Computed values

Task: estimate the mBEEF result for the (110) face of GeSiC (space group I4_1md) (3.6 Å film).
Answer: electronic density of states near the Fermi level (within about 0.4 eV) 0.387 states/eV per atom

Task: estimate the r2SCAN result for the (100) face of TaIrZn2 (space group I-4m2) (4.2 Å film) (remark: doubtful).
Answer: vacuum work function 4.1 eV

Q: What does HSE06 give for a Ga-for-Pb substitution (Ga_Pb) (site 1 of 5) in Pb5Sn2S5Se2 (space group Cm) (1 in 15)?
A: The substitutional energy is 0.9 eV.

Task: estimate the rSCAN result for CdGa2GeN4 (space group I-42m).
Answer: electron effective mass m* 0.15 m_0

Task: estimate the LDA result for Sn3S5Se (space group Cm).
Answer: reciprocal of the direction-averaged inverse hole effective mass 0.596 m_0

Q: What does HSE06 give for LaBiO2Te (space group P2_1/m)?
A: The density ρ is 7.290 g/cm^3, the average nearest-neighbor distance is 2.488 Å, the lattice parameter a is 7.251 Å, the unit cell dimension b is 4.153 Å, the unit-cell parameter c is 8.066 Å and the conventional unit cell angle β is 107.9 deg.

Task: estimate the r²SCAN+D3(BJ)-ATM result for an Ag-for-Zn substitution (Ag_Zn) (site 2 of 2) in CaAu6Zn6 (space group C2/m) (1 in 12) (remark: doubtful: it includes the strain energy of another functional's geometry).
Answer: substitutional energy 0.5 eV

Q: What does PET-OMat-S (machine-learned potential) give for Ni7Ge2Si (space group I4/mmm)?
A: The formation energy is -0.3 eV atom⁻¹.

Task: estimate the SCAN result for an atomically thin sheet of ordered Hf0.5Zr0.5S3 (remark: doubtful).
Answer: VBM depth below vacuum 6.3 eV

Task: estimate the N12 result for a Ge-for-As substitution (Ge_As) in BaTiAs2O8 (space group C2/m) (1 in 8).
Answer: total spin moment ms of the cell 1.001 μB and largest local magnetic moment (spin contribution) 0.657 μB

Task: estimate the r2SCAN result for the (010) face of ordered Rb0.5K0.5C (space group Pnma) (11.4 Å film).
Answer: VBM depth below vacuum 3.7 eV

Q: What does PBEsol give for RaMnSbF (space group P4/nmm) (remark: not the ground state)?
A: The min. optical phonon freq. at Γ (imag. as negative) is 40.54 1/cm.